First-principles data

Formula & Symmetry & Theory & Result \\
\hline
CrTl$_{3}$Rb$_{3}$Br$_{8}$ & C2/m, No. 12 & r²SCAN+U+rVV10 & Cr atomic magnetic moment μ(Cr) 3.62 Bohr magnetons \\
HfAm$_{6}$O$_{12}$ & R$\bar{3}$, No. 148 & DFT (r2SCAN) & Am atomic magnetic moment μ(Am) 5.12 Bohr magnetons \\
SrNiS$_{2}$O$_{8}$ & R$\bar{3}$, No. 148 & r²SCAN+U & Ni atomic magnetic moment μ(Ni) 1.75 Bohr magnetons \\
Sc$_{2}$NaCs$_{3}$Cl$_{9}$ & P$\bar{3}$m1, No. 164 & r²SCAN+rVV10 & Sc atomic magnetic moment μ(Sc) 0.33 Bohr magnetons \\
MnTa$_{2}$Si$_{3}$ & P6$_{3}$/mmc, No. 194 & DFT (r2SCAN) & Mn atomic magnetic moment μ(Mn) 1.11 Bohr magnetons \\
U$_{2}$CeO$_{6}$ & P$\bar{3}$m1, No. 164 & r²SCAN+U & Ce atomic magnetic moment μ(Ce) 0.59 Bohr magnetons; U atomic magnetic moment μ(U) 1.47 Bohr magnetons \\
Rb2Cu2MnTe4 & C2/m & r²SCAN+rVV10 & Cu atomic magnetic moment μ(Cu) -0.04 Bohr magnetons; Mn atomic magnetic moment μ(Mn) 3.97 Bohr magnetons \\
Pt$_{2}$PdMn & P4/mmm, No. 123 & DFT (r2SCAN) & Mn atomic magnetic moment μ(Mn) 4.09 Bohr magnetons; Pd atomic magnetic moment μ(Pd) 0.26 Bohr magnetons; Pt atomic magnetic moment μ(Pt) 0.24 Bohr magnetons \\
In3NpF7 & Cm & r²SCAN+U & Np atomic magnetic moment μ(Np) 2.57 Bohr magnetons \\
HfVO4 & C2/m & r²SCAN+U & V atomic magnetic moment μ(V) 0.74 Bohr magnetons \\
PtMn$_{2}$BiO$_{8}$ & Cmmm, No. 65 & r²SCAN+U & Mn atomic magnetic moment μ(Mn) 3.06 Bohr magnetons; Pt atomic magnetic moment μ(Pt) 0.05 Bohr magnetons \\
ordered Hf$_{0.25}$Ti$_{0.75}$Mn & P4/mmm, No. 123 & DFT (r2SCAN) & Hf atomic magnetic moment μ(Hf) -0.40 Bohr magnetons; Mn atomic magnetic moment μ(Mn) 2.97 Bohr magnetons \\
NpCrRa$_{2}$O$_{6}$ & Fm$\bar{3}$m, No. 225 & r²SCAN+U & O atomic magnetic moment μ(O) 0.00 Bohr magnetons \\
ZnPtPd$_{6}$ & P4/mmm, No. 123 & DFT (r2SCAN) & Pt atomic magnetic moment μ(Pt) 0.25 Bohr magnetons \\
Am$_{2}$Fr$_{3}$Cl$_{8}$ & P$\bar{1}$, No. 2 & r²SCAN+rVV10 & Am atomic magnetic moment μ(Am) 6.14 Bohr magnetons \\
Ag$_{2}$EuSrAs$_{2}$ & P$\bar{3}$m1, No. 164 & DFT (r2SCAN) & Eu atomic magnetic moment μ(Eu) 6.89 Bohr magnetons \\